Calculated properties

compound, space group, case, method, remark, result
cubic Mo (molybdenum), "Im-3m, no. 229", "Zn-vacancy complex, in the lowest-energy configuration along its migration path", DFT (PBEsol), this method missed its lab check, relaxation volume -7.4 Å³
InGaZnO4, P2/m, "Fe on Ga's site, with its cations ordered, in its lowest form at each charge", DD-r²SCAN, not checked against measurements, relaxation volume (charge 0) 1.6 Å³
monoclinic hafnium(IV) oxide, -, "interstitial F adjacent to a substitutional Si impurity at the Hf site, ground-state configuration in each charge state", r2SCAN meta-GGA, not checked against measurements, "relaxation volume (charge -1, Fermi level at the valence band top) 17.3 Å³; relaxation volume (charge -1, Fermi level at the conduction band bottom) 16.4 Å³; slope of the formation energy with tensile biaxial strain in the (001) plane (charge -1, Fermi level at the valence band top) -147 meV/%; slope of the formation energy with tensile strain under uniaxial stress along [100] (charge -1, Fermi level at the valence band top) -136 meV/%"
rock salt magnesium monoxide, -, "substitutional Pt impurity at the Mg site, ground-state configuration in each charge state", r2SCAN meta-GGA, not checked against measurements, "relaxation volume (charge +1, Fermi level at the valence band top) 5.6 Å³; relaxation volume (charge +1, Fermi level at the conduction band bottom) 15.4 Å³"
anatase titanium(IV) oxide, "I4_1/amd, no. 141", "interstitial In, in the lowest-energy configuration along its migration path", DFT (PBEsol), not checked against measurements, "relaxation volume (charge +3, Fermi level at the valence band top) 25.2 Å³; relaxation volume (charge +3, Fermi level at the conduction band bottom) 21.6 Å³"
cubic Ta (elemental tantalum), "Im-3m, no. 229", substitutional Al impurity, DFT (PBEsol), this method missed its lab check, relaxation volume -1.8 Å³; slope of the formation energy with tensile biaxial strain in the (110) plane 22 meV/%; slope of the formation energy with tensile strain under uniaxial stress along [100] 6 meV/%
tetragonal Mo5Si3 (pentamolybdenum trisilicide), "I4/mcm, no. 140", "Mo interstitial, lowest-energy non-dumbbell interstitial found, in an open site", r2SCAN meta-GGA, -, relaxation volume (128-site supercell) 24.3 Å³; Bader charge of the interstitial Mo atom -0.35 e
Ru2Al3, I4/mmm, "O trapped at a vacancy of Ru, O next to 5 Al", r2SCAN meta-GGA, "rough, from a coarse k-mesh", relaxation volume 0.7 Å³
NiSi, Pnma, interstitial Ni, r2SCAN meta-GGA, -, relaxation volume (192-site supercell) 12.9 Å³; distance from the defect atom to the nearest Si atom 2.13 Å; Bader charge of the Ni defect atom -1.21 e
cubic Y2O3, Ia-3, "Zr on Y's site, in its lowest form at each charge", DD-r²SCAN, not checked against measurements, relaxation volume (charge 0) -4.7 Å³
4H-carborundum, -, "vacancy on the Si sublattice adjacent to a substitutional Al impurity at the Si site, in the lowest-energy configuration along its migration path", r2SCAN meta-GGA, a rival form or path lies close; the pair may not be bound; not checked against measurements, "relaxation volume (charge -1, Fermi level at the valence band top) -5.2 Å³; relaxation volume (charge -1, Fermi level at the conduction band bottom) -5.6 Å³"
cubic C (carbon), "Fd-3m, no. 227", "substitutional Tc impurity, ground-state configuration in each charge state", HSE06 hybrid DFT, -, "relaxation volume (charge +1, Fermi level at the valence band top) 13.1 Å³; relaxation volume (charge +1, Fermi level at the conduction band bottom) 13.9 Å³; slope of the formation energy with tensile biaxial strain in the (001) plane (charge +1, Fermi level at the valence band top) -676 meV/%; slope of the formation energy with tensile strain under uniaxial stress along [110] (charge +1, Fermi level at the valence band top) -334 meV/%"
hexagonal VSi2 (vanadium disilicide), "P6_222, no. 180", "interstitial H, alternative low-energy interstitial position, H with 2 V and 2 Si neighbours, 1.62 Å from the nearest Si site of the perfect lattice", r2SCAN meta-GGA, "rough, from a coarse k-mesh", relaxation volume 2.8 Å³
hcp cobalt metal, -, "Ge-vacancy complex, in the lowest-energy configuration along its migration path", DFT (PBEsol), a rival form or path lies close; the same calculation in RPBE missed its lab check, relaxation volume -1.7 Å³
tetragonal germanium(IV) oxide, -, "vacancy on the Ge sublattice adjacent to a substitutional Si impurity at the Ge site, ground-state configuration in each charge state", r2SCAN meta-GGA, not checked against measurements, "relaxation volume (charge -2, Fermi level at the valence band top) 0.7 Å³; relaxation volume (charge -2, Fermi level at the conduction band bottom) -15.8 Å³"
L12 Al3Sc, Pm-3m, W on Al's site, r2SCAN meta-GGA, not checked against measurements, relaxation volume 2.3 Å³; slope of the formation energy with tensile biaxial strain in the (001) plane (minimum over orientations) -46 meV/%; slope of the formation energy with tensile biaxial strain in the (001) plane (maximum over orientations) 26 meV/%; slope of the formation energy with tensile strain under uniaxial stress along [100] (minimum over orientations) -49 meV/%; slope of the formation energy with tensile strain under uniaxial stress along [100] (maximum over orientations) 11 meV/%